Computed values

Formula	Space group	System	Method	Remark	Seebeck coefficient at 900 K (doping 1e+18 per cm³) [μV/K]	Seebeck coefficient at 900 K (doping 1e+19 per cm³) [μV/K]	Seebeck coefficient at 900 K (doping 1e+20 per cm³) [μV/K]	Seebeck coefficient at 900 K (doping 1e+21 per cm³) [μV/K]
C14H12CdN8S2	P-1	electrons	r2SCAN+SOC	The electrons are so heavy that they may hop rather than move in bands, which the calculation assumes	-746	-548	-348	-136